First-principles data

## wurtzite ZnO with 2.08% of the anions replaced by S, no external stress, supercell composition Zn48O47S, one polar domain
r²SCAN+rVV10 results
remark: not checked against measurements
C11: 208 GPa
C12: 131 GPa
C13: 116 GPa
C33: 221 GPa
C44: 36 GPa

## polar orthorhombic (Pca21) ZrO2 with Sc on 3.12% of the cation sites and Cl on 1.56% of the anion sites, zero stress, single Zr31ScO63Cl SQS, single domain, axis 1 ∥ long axis, axis 3 ∥ P (fluorite reference)
r²SCAN+rVV10 results
remark: not checked against measurements
C11: 366 GPa
C22: 374 GPa
C33: 359 GPa
C23: 120 GPa
C13: 102 GPa
C12: 142 GPa